Simulation summary

Formula, Case, Functional, Result
one Sr atom on free-standing monolayer 1H-MoS2 with O in place of both S atoms of one column, where it lands, r2SCAN+rVV10, net atomic charge of Sr from Bader analysis 1.64 e; shortest Sr-O distance 2.22 Å; shortest Sr-S distance 2.88 Å; shortest Sr-Mo distance 3.52 Å
one Sr atom on free-standing monolayer 1H-WS2 with two neighbouring empty S columns, where it lands, r2SCAN+rVV10, "net atomic charge of Sr from Bader analysis 1.52 e; Hirshfeld atomic spin moment, Sr 0.00 Bohr magnetons; total magnetization 0.0 Bohr magnetons; shortest Sr-S distance 3.03 Å; shortest Sr-W distance 3.25 Å"